First-principles data

| compound | space group | case | functional | computed lowest direct bandgap [eV] |
|---|---|---|---|---|
| K3Cl2Br | I4/mmm | +3% uniaxial strain along [110] | HSE06@PBE | 5.896 |
| Sc2Sb2SeS3Te2 | - | two-dimensional (2D) nanosheet | DFT-PBE | 1.501 |
| scheelite-type SrMoO4 | I41/a | +3% uniaxial strain along [001] | DFT (LDA) | 3.608 |
| Al2PAs | C2 | - | hybrid DFT (HSE06) | 2.185 |